Computed values

AM05 gives theta-Al$_2$O$_3$ (remark: doubtful: it includes the strain energy of another functional's geometry) a formation energy of -3.02 eV/atom. When Al2O3 (α, R-3c) is measured, the formation enthalpy is -1675.7 kJ/mol.
optPBE-vdW gives rhombohedral Al$_2$In$_2$N$_7$Sc$_3$ [R$\bar{3}$m, rhombohedral] (remark: doubtful: it includes the strain energy of another functional's geometry) a formation energy of -1.14 eV/atom.
DFT (r2SCAN) gives Mg3BN3 [P4/mmm] a formation energy of -0.99 eV/atom.
DFT (r2SCAN) gives β-Ga2Se3 [Cc] a formation energy of -0.70 eV/atom. Experimentally, Ga2Se3 (phase not stated) has a formation enthalpy of -405.85 kJ/mol (298 K).
SevenNet-0 (machine-learned potential) gives Sc2PdZn6 [C2/m] (remark: doubtful: it relaxed to a cell whose proportions differ from the given one's by over 8%) a formation energy of -0.42 eV/atom.
DFT (LDA) predicts that cubic Mg$_3$NZn [Pm$\bar{3}$m, cubic] has a formation energy of -0.44 eV/atom.
r2SCAN+SOC predicts that monoclinic AsBaSb [P2$_1$/m, monoclinic] (remark: doubtful: it includes the strain energy of another functional's geometry) has a formation energy of -0.96 eV/atom.
PET-OMat-S (machine-learned potential) gives monoclinic Ag$_2$Bi$_2$Cs$_3$Rb [Pm, monoclinic] a formation energy of -0.33 eV/atom.
DFT (r2SCAN) predicts that NbV2B6 [R-3m] has a formation energy of -0.73 eV/atom.
r2SCAN+rVV10+SOC predicts that orthorhombic GeTe$_4$Ti [Cmc2$_1$, orthorhombic] (remark: doubtful: it includes the strain energy of another functional's geometry) has a formation energy of -0.43 eV/atom.
MACE-MPA-0 (machine-learned potential) gives trigonal AcO$_6$ScTe [P312, trigonal] a formation energy of -2.70 eV/atom.
DFT (r2SCAN) predicts that Ag2GaS3 [Cc] has a formation energy of -0.40 eV/atom.
r2SCAN+rVV10 predicts that trigonal HfS$_2$Se$_8$Sn$_4$ [P3m1, trigonal] (remark: doubtful: it includes the strain energy of another functional's geometry) has a formation energy of -0.68 eV/atom.
DFT-PBEsol gives rhombohedral ordered Sr$_{0.375}$Ca$_{0.625}$ [R$\bar{3}$m, rhombohedral] a formation energy of 0.02 eV/atom.
r2SCAN+rVV10 predicts that Ni5Si2 [Cccm] has a formation energy of -0.44 eV/atom. In experiments on Ni5Si2 (P321), the formation enthalpy is -302 kJ/mol (298 K).
hybrid DFT (HSE06) gives tetragonal As$_4$BeMgPbSn [I$\bar{4}$, tetragonal] a formation energy of -0.23 eV/atom.